Computed values

## MgZnNI (space group Pnma)
DFT-r2SCAN results
field gradient Vzz (Mg): -5.65 ×10²¹ V/m²
field gradient's asymmetry (Mg): 0.25
quadrupole coupling size (Mg): 27.2 MHz
highest NQR line (Mg): 8.06 MHz
field gradient Vzz (Zn): -22.4 ×10²¹ V/m²
field gradient's asymmetry (Zn): 0.05

## LaPdAu11 (space group C2/m)
DFT-r2SCAN results
field gradient Vzz (La): -1.90 ×10²¹ V/m²
field gradient's asymmetry (La): 0.75
quadrupole coupling size (La): 9.44 MHz
highest NQR line (La): 1.90 MHz
field gradient Vzz (Pd): 6.35 ×10²¹ V/m²
field gradient's asymmetry (Pd): 0.40

## HfVSn4 (space group I4/mcm)
DFT-r2SCAN results
field gradient Vzz (Hf): -27.0 ×10²¹ V/m²
field gradient's asymmetry (Hf): 0.00
quadrupole coupling size (Hf): 2201 MHz
highest NQR line (Hf): 472 MHz
field gradient Vzz (V): -2.43 ×10²¹ V/m²
field gradient's asymmetry (V): 0.00

## CoAsP (space group P21/c)
DFT-r2SCAN results
field gradient Vzz (Co): -4.08 ×10²¹ V/m²
field gradient's asymmetry (Co): 0.84
quadrupole coupling size (Co): 41.4 MHz
highest NQR line (Co): 8.20 MHz
field gradient Vzz (As): -8.65 ×10²¹ V/m²
field gradient's asymmetry (As): 0.39

## CaMnNiP2 (space group I-4m2)
DFT-r2SCAN results
field gradient Vzz (Ca): -0.67 ×10²¹ V/m²
field gradient's asymmetry (Ca): 0.00
quadrupole coupling size (Ca): 0.657 MHz
highest NQR line (Ca): 0.141 MHz
field gradient Vzz (Mn): 0.00 ×10²¹ V/m²
field gradient Vzz (Ni): 0.69 ×10²¹ V/m²

## GdCuS2 (space group P21/c)
DFT-r2SCAN results
field gradient Vzz (Gd): -10.1 ×10²¹ V/m²
field gradient's asymmetry (Gd): 0.36
quadrupole coupling size (Gd): 310 MHz
highest NQR line (Gd): 158 MHz
field gradient Vzz (Cu): 1.43 ×10²¹ V/m²
field gradient's asymmetry (Cu): 0.46

## h-lutetium manganite (space group P63cm)
r²SCAN+U results
field gradient Vzz (Mn): 1.84 ×10²¹ V/m²
field gradient's asymmetry (Mn): 0.09
quadrupole coupling size (Mn): 14.7 MHz
highest NQR line (Mn): 4.39 MHz

## Bi3TiSbO9 (space group P21)
DFT-r2SCAN results
field gradient Vzz (Ti): 1.85 ×10²¹ V/m²
field gradient's asymmetry (Ti): 0.69
quadrupole coupling size (Ti): 11.0 MHz
highest NQR line (Ti): 2.25 MHz
field gradient Vzz (Sb): -8.28 ×10²¹ V/m²
field gradient's asymmetry (Sb): 0.38

## CuAmOSe (space group P4/nmm)
DFT-r2SCAN results
field gradient Vzz (Cu): 0.31 ×10²¹ V/m²
field gradient's asymmetry (Cu): 0.00
quadrupole coupling size (Cu): 1.64 MHz
highest NQR line (Cu): 0.819 MHz
field gradient Vzz (O): -0.46 ×10²¹ V/m²
field gradient's asymmetry (O): 0.00

## Ca3Au2Sn (space group P4/mmm)
DFT-r2SCAN results
field gradient Vzz (Sn): -18.4 ×10²¹ V/m²
field gradient's asymmetry (Sn): 0.00

## ScAuIn (space group P63/mmc)
DFT-r2SCAN results
field gradient Vzz (Sc): 1.03 ×10²¹ V/m²
field gradient's asymmetry (Sc): 0.00
quadrupole coupling size (Sc): 5.46 MHz
highest NQR line (Sc): 1.17 MHz
field gradient Vzz (In): 3.57 ×10²¹ V/m²
field gradient's asymmetry (In): 0.00

## V12CoSn3 (space group Pmmm)
DFT-r2SCAN results
field gradient Vzz (Co): -1.53 ×10²¹ V/m²
field gradient's asymmetry (Co): 0.56
quadrupole coupling size (Co): 15.5 MHz
highest NQR line (Co): 3.22 MHz